r2SCAN+rVV10 shifted to the HSE06 gap gives C₄H₈N₂O₆U [C2/c] a refractive index at long wavelengths of 1.76, an electronic permittivity of 3.11, a refractive index at 589 nm of 1.82, a birefringence at long wavelengths of 0.141, a birefringence at 589 nm of 0.203 and a Abbe number of 15.